When Heusler TiCo<sub>2</sub>Sn (Fm-3m, No. 225) (at a pressure of 4.5 GPa) is calculated with DFT (PBE) (remark: doubtful), the density of states within about 0.2 eV of the Fermi energy is 0.314 states/eV per atom.
When TcN (P63/mmc) is calculated with WC, the density of states within about 0.2 eV of the Fermi energy is 0.640 states/eV per atom and the average Fermi velocity is 5.477 10⁵ m/s.
We ran DFT (PBE) on PdAuIn<sub>8</sub> (C222, No. 21) (remark: doubtful) and found that its density of states within about 0.2 eV of the Fermi energy is 0.458 states/eV per atom.
When Zn2LaTaN4 (I-4m2) (at 6 GPa) is calculated with DFT (PBEsol), the density of states within about 0.2 eV of the Fermi energy is 0.022 states/eV per atom.
When TaNiAl<sub>2</sub> (I4/mmm, No. 139) is calculated with DFT (PBE), the density of states within about 0.2 eV of the Fermi energy is 0.821 states/eV per atom and the average Fermi velocity is 2.664 10⁵ m/s.
We ran DFT (PBEsol) on Au<sub>2</sub>SiCO (Amm2, No. 38) (remark: doubtful) and found that its density of states within about 0.2 eV of the Fermi energy is 0.263 states/eV per atom.
We ran r2SCAN meta-GGA on PtGe<sub>2</sub> (platinum digermanide) (Pnnm, No. 58) and found that its density of states within about 0.2 eV of the Fermi energy is 0.352 states/eV per atom.
We ran TPSS on HfNbGe2Si2 (C2) (+1% uniaxial strain along [010]) and found that its density of states within about 0.2 eV of the Fermi energy is 0.291 states/eV per atom.
We ran DFT-LDA on HfGe (P-3m1) and found that its density of states within about 0.2 eV of the Fermi energy is 0.537 states/eV per atom and its average Fermi velocity is 4.662 10⁵ m/s.
When YHf2V (Pmm2) is calculated with optB88-vdW, the density of states within about 0.2 eV of the Fermi energy is 1.115 states/eV per atom, the average Fermi velocity is 2.240 10⁵ m/s, the degree of spin polarisation around E<sub>F</sub> is 5.36 % and the maximum spin magnetic moment on a single atom is 1.779 μ_B.
When Cu2CdSnO4 (P-3m1) is calculated with r2SCAN meta-GGA, the density of states within about 0.2 eV of the Fermi energy is 0.550 states/eV per atom and the maximum spin magnetic moment on a single atom is 0.000 μ_B.
When LuPrSn<sub>6</sub> (P4/mmm, No. 123) (-0.8% isotropic strain within the (001) plane) is calculated with r2SCAN meta-GGA, the density of states within about 0.2 eV of the Fermi energy is 0.698 states/eV per atom, the degree of spin polarisation around E<sub>F</sub> is 34.89 % and the maximum spin magnetic moment on a single atom is 2.180 μ_B.